Computed values

formula	space group	system	theory	calculated band gap [eV]	experiment
CaLaAu2	#225	-	HSE06	0.00	-
brookite TiO2	Pbca	-	GFN1-xTB (tight binding)	2.06	band gap 3.0 eV (brookite)
LiSc2NbO6	#146	+4.5% biaxial strain in the (0001) plane	HSE06	5.22	-
SrHOI	#186	-1% biaxial strain in the (0001) plane	HSE06	4.58	-
VTe4	#124	on the lattice of TaTe4	HSE06	0.00	-
Rb2RuClBr5	#107	on the lattice of Cs2RuClBr5	PBEsol+DMFT	0.33	-
BaSrAg2S2Se	Cm	at 1 GPa	HSE06	1.89	-
ordered In0.5Al0.5Sb	#160	-	HSE06	1.02	-